Calculated properties

Crystal  Space group  System  Theory  Remark  Formation energy [eV per atom]
tetragonal CdHgOTe  P-4  superlattice with 2/2 periodicity  optB86b-vdW  doubtful: it includes the strain energy of another functional's geometry  -0.41
L11 PtCu  R-3m  -  rSCAN  doubtful: it includes the strain energy of another functional's geometry  -0.18
tetragonal Al₃SbTe₂  I4/mmm  -  BEEF-vdW  doubtful: it includes the strain energy of another functional's geometry  -0.09
orthorhombic Sc₂NiRuGa₂  Pmma  superlattice with 1/1 periodicity  r2SCAN  -  -0.64